TaTi2Ru3 (P4/mmm); DFT-r2SCAN; lowest optical phonon at the zone centre (negative if imaginary): 95.90 cm⁻¹